Computed values

compound	functional	remark	electronic dielectric constant	ε_s
melt-quenched amorphous germanium-selenium (18 at.% Ge and 82 at.% Se)	r2SCAN+rVV10	a learned potential made the glass	6.72	8.47
melt-quenched amorphous Hf₂₈.₄Al₆.₇La₂.₂O₄₇.₆N₁₅	r2SCAN+rVV10	a learned potential made the glass	4.82	20.4